Simulation summary

| formula | symmetry | system | method | remark | result |
|---|---|---|---|---|---|
| orthorhombic intermetallic TiCoPtCu | Pmmm | - | MACE-MPA-0 (machine-learned potential) | - | lowest optical phonon at the zone centre (negative if imaginary) 138.1 cm⁻¹ |
| Sr4LaMn5O15 | C2/m | - | DFT-r2SCAN | - | net magnetic moment 0.6 μB/atom |
| antiperovskite Gd₃AlC | - | +1% biaxial (001) strain at constant perpendicular cell length | DFT-PBE | - | net magnetic moment 4.2 μB/atom |
| trigonal platinum telluride (PtTe₂) | P3̄m1 | - | vdW-DF2 | doubtful: it relaxed to a cell whose proportions differ from the given one's by over 8% | elastic constant C13 20.27 GPa; elastic constant C33 25.42 GPa; elastic constant C44 8.09 GPa; Poisson's ratio (Hill average) 0.306; longitudinal speed of sound in a polycrystal 2.566 km/s; transverse speed of sound in a polycrystal 1.357 km/s |